Simulation summary

r2SCAN on r2SCAN+rVV10 geometries gives an N atom (in C3H10NSi; bonded to H and Si, and to Ti of the surface) of the adsorbed product of the step SiMe3(NHSiMe3) → SiMe3* + NHSiMe3* on bare TiN (100) substrate (θ = 0.86 nm⁻²) (remark: the program warned about the relaxation's electronic state; the product may have lower forms; the hole is probably overscreened in this small cell) a Bader charge on core-ionised N, counting the hole's positive charge of -1.45 e and an adsorbate's uptake of Bader electrons in response to core ionisation (overstates the charge transfer) of 0.48. r2SCAN on r2SCAN+rVV10 geometries predicts that a surface N atom (bonded to 2 Si, and to C of the adsorbate; 0.4 Å below the adsorbate-free surface's top heavy atom) beside intact adsorbed CO2 on β-Si3N4 (0001) surface without adsorbates (θ = 0.67 nm⁻²) (remark: the surface is metastable, as it has a lower form) has a ground-state Bader charge of N of -1.88 e and a Bader charge on core-ionised N, counting the hole's positive charge of -1.50 e.